Calculated properties

crystal & space group & system & functional & remark & near-Fermi-level density of states (DOS, window half-width ≈ 0.4 eV) [states/eV per atom] & spin polarisation near the Fermi level [%] & cell spin magnetic moment [Bohr magnetons] & maximum atom-resolved spin moment [Bohr magnetons] \\
\hline
Ca6MoO8 & Fm-3m, no. 225 & H_i⁰ center, 30-atom simulation cell & DFT-PBEsol & doubtful & 0.190 & 96.83 & 5 & 1.471 \\